First-principles data

formula  space group  case  measured  functional  remark  conduction band minimum below the vacuum level [eV]
LiI  Fm-3m  (110) surface, 4.2 Å film  LiI (Fm-3m): electron affinity = 1.4 eV  PBEsol  -  2.1
alpha-lithium gallium oxide  -  (112̄0) facet, 7.2 Å film  -  PBE  -  3.2
SiGe  R-3m  (11-20) surface, 3.9 Å film, hydrogen-capped  -  PBE  -  2.8
trigonal TiSiC₂  P3m1  (112̄0) facet, 6.5 Å film  -  HSEsol  -  3.1
Pb3S2Se  P-3m1  (11-20) surface, 8.4 Å film  -  PBE  -  3.3
orthorhombic NaNO₂ (sodium nitrite)  Imm2  (010) facet, 8.1 Å film  -  PBEsol+D3(BJ)  -  4.4
monoclinic BiSbTe₃  P2/m  2D slab, 2 layers  -  PBE0@PBE  -  4.0
rhombohedral SnPS₃  R3̄  2D slab, 2 layers  -  SCAN  -  4.1
GeSSe  -  2D slab  -  r2SCAN  -  5.8
trigonal CaZn₂As₂  P3̄m1  (101̄1) facet, 12.9 Å film  -  r²SCAN+rVV10  -  3.9
rock-salt lithium chloride  Fm3̄m  (110) facet, 7.2 Å film  -  PBE+D3  -  1.7
rhombohedral Sb₂Se₂Te  R3m  2D slab, 3 layers  -  PBE  doubtful  4.0
xenotime yttrium orthophosphate  I4₁/amd  (110) facet, 9.7 Å film  -  LDA  -  2.9
InS (indium monosulfide)  -  2D slab  -  LDA  -  4.8
Ga₂Se₃ (digallium triselenide)  -  (010)-oriented film, about 12 Å thick, with S for the outermost Se  -  HSE06@PBE  -  3.8
monoclinic AgInI₄  P2/m  2D slab, 2 layers  -  PBE  -  5.0